{"compound": "amorphous In-Zn oxide (In:Zn = 1:3)", "system": "O atom (bonded to 4 Zn; 2.77 Å from the defect) at interstitial H (charge -1; as H on metal; nearest metals Zn at 1.6 Å, Zn at 1.9 Å, In at 2.2 Å, Zn at 3.0 Å and Zn at 3.1 Å)", "method": "HSE06 on r2SCAN geometries", "remark": "such values missed their lab check; a learned potential made the glass; usually not the lowest form at this charge", "C_Q(¹⁷O) [MHz]": 1.74}
{"compound": "clean (110) surface of molybdenum", "system": "one impact of a neutral 50 eV Ar atom, 0° off-normal, 0 K slab, initial line of flight 0.87 Å from Mo in the top layer and 0.84 Å from Mo at z = 2.1 Å, depth z positive into the slab from the outermost host atom", "method": "r2SCAN molecular dynamics", "remark": "one trajectory, not a mean", "depth coordinate of the projectile at time 24.2 fs [Å]": -0.84, "depth coordinate of the projectile at time 30.9 fs [Å]": -0.57, "depth coordinate of the projectile at time 55.4 fs [Å]": -1.22, "depth coordinate of the projectile at time 66.4 fs [Å]": -1.86, "depth coordinate of the projectile at time 77 fs [Å]": -2.49, "depth coordinate of the projectile at time 98 fs [Å]": -3.75}
{"compound": "gallium nitride (GaN)", "system": "magnesium on the gallium site complexed with arsenic on the nitrogen site (Mg_Ga–As_N), charge 0, spin 1/2, about C3v symmetry, nucleus: N with 3 Ga at 1.91 to 1.93 Å and 1 Mg at 2.00 Å, 3.24 Å from the atom with the most spin, mean of 3 alike", "method": "PBEsol on HSE06 geometries", "a_iso(¹⁴N) [MHz]": 5.54, "¹⁴N anisotropic hyperfine constant b (A∥ = a + 2b) [MHz]": 3.59, "¹⁴N nuclear quadrupole coupling constant [MHz]": -1.81, "∫(ρ↑ − ρ↓) dV over the atom's Voronoi cell [electrons]": 0.072}
{"compound": "CH3N(CH3)CH2CH2N adsorbed on Co/Si-terminated CoSi2(110)", "method": "rev-vdW-DF2", "minimum adsorbate–surface N–Co distance [Å]": 2.27, "minimum adsorbate–surface N–Si distance [Å]": 1.75, "longest intra-adsorbate C-N bond length [Å]": 1.50, "C–C bond length in the adsorbate [Å]": 1.53}
{"compound": "amorphous indium gallium zinc oxide with an atomic ratio of In:Ga:Zn = 3:1:1", "system": "In atom (bonded to 6 O; 3.89 Å from the defect) at an O vacancy with one H 2.8 Å away (charge -1; as H on metal; the missing O was bonded to 3 In and 1 Ga; the metals nearest to the vacant site are Ga at 1.4 Å, In at 2.0 Å, In at 2.5 Å, In at 3.6 Å and Ga at 3.9 Å)", "method": "DFT (r2SCAN)", "remark": "not checked against measurements; a learned potential made the glass; metals trap two of the electrons, and in HSE06 such forms are almost never as stable as charge +1; without the cell's charged background, about 0.2 eV higher per unit of positive charge; with the core hole its sign may differ", "initial-state In 1s binding energy relative to the average for indium in the defect-free film [eV]": -0.04, "In 1s binding energy shift in the initial-state approximation, relative to the same atom without the defect [eV]": -0.29}
{"compound": "vacancy-compensated Mg-doped Pca2₁ ZrO2, Mg on 6.25% of cation sites and vacancies on 3.12% of O sites", "system": "biaxially strained (0%) (111) film, single Zr30Mg2O62 SQS, coherent polarization reversal by exchange of the polar and nonpolar spacer layers", "method": "DFT (PBEsol)", "remark": "not checked against measurements", "switching barrier E_b [meV per formula unit]": 29.7, "total energy change on polarization reversal with the dopant configuration frozen [meV per formula unit]": 26.1, "P_s along c (ΔP/2) [μC cm⁻²]": 44.2}
{"compound": "low quartz (silica)", "system": "sulfur on the oxygen site complexed with magnesium on the silicon site (S_O–Mg_Si), charge +2, C1 symmetry, local vibrational mode: the only one, mainly a stretch of O-S, in a phonon gap", "method": "DFT (r2SCAN)", "remark": "its lab check passed, but had no case like this; may lie within the host's longitudinal optical band", "vibrational isotope shift Δν in the harmonic approximation with the defect's S changed from ³²S to ³⁴S [cm-1]": -4.4}
{"compound": "gaseous Y(NEtMe)2(OH)", "system": "name: bis(ethylmethylamido)(hydroxo)yttrium", "method": "G0W0@ωB97X-D3(BJ)//ωB97X-D3(BJ)", "remark": "not checked against measurements", "binding energy of occupied level 13 counted down from the HOMO, degenerate levels counted once [eV]": 15.3, "binding energy of occupied level 14 counted down from the HOMO, degenerate levels counted once [eV]": 15.5, "binding energy of occupied level 15 counted down from the HOMO, degenerate levels counted once [eV]": 18.8, "binding energy of occupied level 16 counted down from the HOMO, degenerate levels counted once [eV]": 21.0, "binding energy of occupied level 17 counted down from the HOMO, degenerate levels counted once [eV]": 23.7, "binding energy of occupied level 18 counted down from the HOMO, degenerate levels counted once [eV]": 26.5}
{"compound": "ruthenium (Ru)", "space_group": "P63/mmc", "system": "interstitial O paired with W substituting for Ru, 96-site cell, 1.92 Å separation, no common host neighbours, O with 3 Ru neighbours", "method": "DFT (r2SCAN)", "excess relaxation volume of the pair over the two separated defects combined [Å3]": -0.1, "largest displacement among the host lattice atoms [Å]": 0.38, "q_Bader(W) [e]": 1.12, "nearest W–Ru separation [Å]": 2.54, "off-centre shift of tungsten relative to its lattice site [Å]": 0.23, "q_Bader(O) [e]": -1.03}
{"compound": "amorphous InGaZnO4 with 6.9 OH per nm²", "system": "band of the umbrella of CH3 bonded to Al (one mode per cell) at the reacting site after the step O-H* + O-AlMe2* → (O)2AlMe* + CH4 (earlier: AlMe3 monomer binds at O-H and loses Me as CH4), 1.2 nm² cell", "method": "r2SCAN+rVV10", "remark": "such values missed their lab check in r2SCAN+rVV10; one small patch, and a learned potential made the glass; noisy force constants; the product may have lower forms", "harmonic normal-mode frequency [cm-1]": 1210, "harmonic frequency of the deuterated isotopologue (D replacing H) [cm-1]": 954}
{"compound": "β-silicon nitride", "system": "titanium on the silicon site complexed with carbon on the silicon site (Ti_Si–C_Si), M_tot = 1 μ_B at q = +1, M_tot = 0 μ_B at q = 0, metastable state at q = 0", "method": "DFT (r2SCAN)", "total mass-weighted distortion ΔQ (+1/0) [amu^½ Å]": 1.29, "maximum atomic displacement between charge states +1 and 0 [Å]": 0.16}
{"compound": "Mo at the Σ3(112)[1-10] symmetric tilt GB in fcc Rh", "system": "on Rh sites, solute coverage 5.65 atoms/nm²", "method": "DFT (r2SCAN)", "remark": "the solute's site lies off the boundary plane", "shortest Mo-Rh contact [Å]": 2.61, "smallest distance between two Mo atoms [Å]": 2.69, "Bader charge q_B of the Mo impurity [e]": 0.92, "grain boundary expansion relative to the clean boundary, measured along the boundary normal [Å]": 0.04}
{"compound": "a-GaZnO (Ga:Zn = 1:1)", "system": "Ga atom (bonded to 4 O; 3.59 Å from the defect) at interstitial H (charge -1; as H on metal; nearest metals Ga at 1.6 Å, Zn at 1.7 Å, Zn at 2.7 Å, Ga at 2.7 Å and Ga at 3.2 Å)", "method": "DFT (r2SCAN)", "remark": "not checked against measurements; a learned potential made the glass; usually not the lowest form at this charge; includes a lasting rearrangement of the glass; without the cell's charged background, about 0.2 eV higher per unit of positive charge; with the core hole its sign may differ", "initial-state Ga 1s binding energy relative to the average for gallium in the defect-free film [eV]": -0.01, "Ga 1s binding energy shift in the initial-state approximation, relative to the same atom without the defect [eV]": 0.12}
{"compound": "initially bare 4H-SiC(11-20), after adsorbing 14.9 HF per nm²", "system": "1.07 nm² cell", "method": "r2SCAN+rVV10", "remark": "a rebuilt layer, which a real surface needn't reach; this method missed its lab check on level shifts", "vacuum level offset between the modified and unmodified surfaces (modified minus unmodified), referenced to the bulk-like region of the slab [eV]": 0.45}
{"compound": "the first transition state in the aqueous cleavage of the Zn-O bond of Zn(OH)(H2O)2-OIn(OH)2(H2O) (a cluster model of an oxide of In, Ga, Zn or Sn, such as IGZO or ITO) by H2O2 (keeping its O-O bond)", "system": "3 further explicit waters, etchant at 1 mol/L, a path on which the metal first binds the new group; at this point: Zn-O forms", "method": "ωB97M-V/SMD//B3LYP-D4", "Zn-O Wiberg bond order (bond to the leaving group)": 0.13, "intrinsic atomic orbital partial charge on the central zinc atom [e]": 1.56, "IAO atomic charge on the departing O atom [e]": -1.00, "Wiberg bond order of the Zn–O bond being formed": 0.04}
{"compound": "Si(110) surface with each outermost Si atom capped by one H atom", "system": "O atom (bonded to Ru; one of 2 alike) of intact adsorbed RuO4, surface coverage 0.80 nm⁻²", "method": "HSE06 ΔSCF on r2SCAN+rVV10 geometries", "remark": "not checked against measurements; at best metastable, as a reacted form is lower; a bond of the surface opens; less sure, as electrons probably drifted into a level that the hole pulls down", "O 1s binding energy shift relative to O bonded to Ru in gas-phase RuO4 [eV]": -4.07}
{"compound": "OH/H-terminated Si0.5Ge0.5(100) (OH on Si and H on Ge of each dimer, alternating sides along the row)", "system": "surface Si atom (bonded to O and 2 Si, and to I of the adsorbate; 1.6 Å below the adsorbate-free surface's top heavy atom) beside reacted SiH2I2 (split into H2ISi (on Ge) and I (on Si)), surface coverage 0.82 nm⁻²", "method": "r2SCAN on r2SCAN+rVV10 geometries", "remark": "one random arrangement of the alloy; other products may be lower", "Bader charge on Si in the ground state [e]": 1.19, "net Bader charge of the core-ionized silicon atom, core-hole charge included [e]": 0.19}
{"compound": "zero-bias junction of FE Hf0.5Zr0.5O2(001) (Pca2_1) with Ti-terminated TiN(111) on both sides", "system": "8 cation planes thick, ordered alloy, rock-salt TiN strained to fit the film, abrupt single-domain model, polarization counted from cubic fluorite, with Ta in place of the metal of the electrode's first plane at its top interface, polarized toward the top interface, at the interface that the polarization points toward", "method": "r2SCAN+rVV10", "remark": "not checked against measurements", "interface distance d from the film's terminal cations to the electrode's first atomic layer [Å]": 2.59, "buckling of the interfacial electrode plane [Å]": 0.41, "σ_Bader (electrode half next to the interface) [e/nm²]": 2.03, "average Bader charge per O atom in the film's outermost O layer [e]": -1.33, "maximum protrusion of film oxygen beyond the film's outermost cations [Å]": 1.40}
{"compound": "a-InGaO (In:Ga = 3:1)", "system": "O atom (neighbours In at 2.07 Å (which has 6 O), In at 2.14 Å (6 O), In at 2.15 Å (5 O), In at 2.61 Å (7 O); 2.58 Å from the defect) at interstitial H (charge -1; as H on metal; nearest metals In at 1.9 Å, In at 1.9 Å, In at 2.4 Å, In at 3.1 Å and In at 3.2 Å)", "method": "DFT (r2SCAN)", "remark": "such values missed their lab check; a learned potential made the glass; usually not the lowest form at this charge", "C_Q(¹⁷O) [MHz]": 1.93, "η_Q": 0.36}
{"compound": "cubic yttria", "space_group": "Ia-3", "system": "nitrogen on the oxygen site complexed with nitrogen on the oxygen site (N_O–N_O), charge +1, spin 1/2, about C2 symmetry, nucleus: O with 4 Y at 2.21 to 2.34 Å, 3.07 Å from the atom with the most spin, mean of 2 alike", "method": "r2SCAN on HSE06 geometries", "remark": "in a test radical the isotropic part was over 25% off the all-electron value", "isotropic ¹⁷O hyperfine constant A_iso [MHz]": 0.75, "¹⁷O anisotropic HFCC A_aniso (A∥ = A_iso + 2A_aniso) [MHz]": -0.15}
{"compound": "diffusion of C along the Cu(111)–TaN(0001) coincidence boundary, with N-terminated WC-type TaN", "system": "4:3 surface unit cells, twist angle 30°, in-plane strain in TaN of -0.6% and -0.6%", "method": "DFT (PBEsol)", "remark": "the same calculation in r2SCAN missed its lab check; an idealized interface", "carbon interstitial migration energy in the [-101] direction [eV]": 1.11, "carbon interstitial migration energy in the [1-21] direction [eV]": 1.11}
{"compound": "gas-phase conversion of Ir(OH)2F4 to Ir(OH)3F3 via protonolysis by H2O with release of HF", "method": "ωB97X-D3(BJ)", "ΔS of reaction at 1 bar and 298 K [J/(mol K)]": -23.3, "ΔZPE_rxn [kJ mol⁻¹]": 0.8}
{"compound": "polar Pca2₁ phase of HfO2 with 6.25 cat.% Y and 6.25 cat.% Nb", "system": "(001) film, biaxial strain ε = +2%, one Hf28Y2Nb2O64 quasirandom cell, lowest-lying unconstrained +P to −P path found, 32 f.u.", "method": "HSE06 on r2SCAN+rVV10 geometries", "remark": "not checked against measurements; the path passes a structure below both polar states; its saddle is one of uniform reversal", "switching barrier E_b [meV per formula unit]": 2.2}
{"compound": "H at the Σ5 (210)[001] symmetric tilt grain boundary in fcc Al", "system": "interstitial, 1.12 solute atoms per nm²", "method": "LAK + Landauer transport", "remark": "the same calculation in r2SCAN missed its lab check on pure metals' clean boundaries; may not be converged", "excess specific resistance relative to the clean boundary [fΩ m²]": 0.017, "areal resistance [fΩ m²]": 0.466, "mean reflection coefficient for electrons [%]": 39.2, "G/A (Landauer) [×10¹⁵ S/m²]": 0.8411}
{"compound": "step HCl* → Cl* + H* on the Si-terminated NbSi2(10-12) surface with a Cl precoverage of 9.1 nm⁻²", "system": "slab area 1.53 × 10⁻¹⁴ cm² per cell", "method": "rev-vdW-DF2", "remark": "this method missed its lab check on clean surfaces' barriers; the layer has a lower arrangement that the search missed; the surface itself rearranges; counts from the reactant's rearranged layer; the search may have missed a lower arrangement of the layer; may include a further rebuilding of the surface; the clean surface was searched harder than the layer; the clean surface's value is doubtful", "ΔE_a,app (covered − clean), with gas-phase reference states [eV]": 0.88}
{"compound": "bare Cu(111)", "system": "surface Cu atom (bonded to H and 9 Cu; 0.1 Å above the adsorbate-free surface's top heavy atom; one of 3 alike) beside the adsorbed product of the step Et* → CH2=CH2* + H* (earlier: Et is adsorbed alone), coverage 1.14 per nm²", "method": "r2SCAN ΔSCF on r2SCAN+rVV10 geometries", "remark": "the product may have lower forms", "Cu 2p3/2 BE (vs. E_F, one-point calibration to experiment) [eV]": 932.70, "Cu 2p3/2 binding energy shift relative to the substrate peak [eV]": -0.11, "initial-state contribution to the Cu 2p3/2 core-level shift relative to the substrate peak [eV]": -0.13, "final-state (screening) contribution to the Cu 2p3/2 binding energy shift from the substrate line [eV]": 0.02}
{"compound": "H3PO4-facilitated water attack on cluster-modeled SiO2 (Si(OH)3-OSi(OH)F2) with Si-O bond rupture in an aqueous medium", "system": "with 3 extra explicit water molecules and 1 M etchant, via an associative route", "method": "r2SCAN-D4/SMD//B3LYP-D4", "remark": "this method missed its lab check; the change with temperature is unreliable", "base-10 logarithm of the per-bond Eyring rate in s⁻¹ at 80 °C and an etchant concentration of 1 mol L⁻¹": 2.6, "base-10 logarithm of the per-bond Eyring rate in s⁻¹ at 160 °C and an etchant concentration of 1 mol L⁻¹": 2.4}
{"compound": "gas-phase silylation MgCp2 + SiH4 → Mg(SiH3)Cp + CpH", "method": "PW6B95-D3(BJ)//ωB97X-D3(BJ)", "remark": "not checked against measurements", "Δ_rH(298 K) [kJ mol⁻¹]": 126.4}
{"compound": "added Ni atom in a-LaAlO3", "system": "mean over the most stable site of each cell", "method": "HSE06 on r2SCAN geometries", "remark": "not checked against measurements; a learned potential made the glass; charge or spin leaves the guest in some cells", "ε(0/-) − E_v [eV]": 4.56}
{"compound": "HCHO* dissociating to HCO* + H* on Ir(111) at 2.5 Me-amd/nm²", "system": "1.61 nm² cell, Me-amd: N,N'-dimethylacetamidinate", "method": "harmonic transition-state theory on RPBE//rev-vdW-DF2", "lg(k_fwd/s⁻¹) at 200 °C": 11.9, "lg(k_fwd/s⁻¹) at 300 °C": 12.0, "lg(k_fwd/s⁻¹) at 400 °C": 12.1, "log₁₀(k_−1/s⁻¹), reverse step, per site with θ = 1 for each reacting adsorbate, T = 300 °C": 6.2}
{"compound": "ZB AlN containing 4.17% gallium and 4.17% lanthanum (cation basis)", "system": "fully relaxed, single Al44Ga2La2N48 SQS", "method": "r2SCAN+rVV10", "effective coordination number of Al": 4.0, "average bond length of Al [Å]": 1.898, "effective coordination number of La": 4.0, "average bond length of La [Å]": 2.295, "effective coordination number of Ga": 4.0, "average bond length of Ga [Å]": 1.955}
{"compound": "an O vacancy with added NH near the interface of amorphous HfO2 on amorphous In2O3", "system": "0.6 Å into the amorphous In2O3 from interface 1", "method": "hybrid DFT (HSE06)", "remark": "one site in one model; the glass itself may hold the carrier; the passivant doesn't stay bonded at the defect; the defect moves or rebonds away from this site; includes a wider rearrangement of the stack; this method missed its lab check", "(+5/+2) charge transition level above the a-In2O3 VBM [eV]": 1.55}